Computed values

Ga2Sn2Se5 (space group Pna2_1) by r2SCAN → largest eigenvalue of κ_lat (r2SCAN, phonon BTE, T = 300 K) 1.13 W m⁻¹ K⁻¹
marokite (CaMn2O4) by r2SCAN → bulk modulus K 125 GPa